DFT-PBEsol predicts that the (11-20) Al1 Sc4 Zn3 surface (space group R-3m, No. 166) (4.7 Å thick film) has an E_surf of 1.48 J/m2.
DFT-r2SCAN gives the (101) Ru1 Ta2 surface (space group P4/mmm, No. 123) (12.1 Å thick film) a mean distance to the closest neighbouring atom of 2.676 Å, a separation of the film's two opposite outermost atomic planes of 10.80 Å and a shortest interatomic distance of 2.514 Å.